First-principles data

Calculations on platinum grain-boundary diffusion along the CSL Σ5 (210)[001] symmetric tilt boundary in face-centred cubic rhodium with DFT-r2SCAN (remark: this method missed its lab check) yield a ΔE for moving the solute from its most stable bulk Rh site to the segregation site (negative = downhill) of -0.29 eV.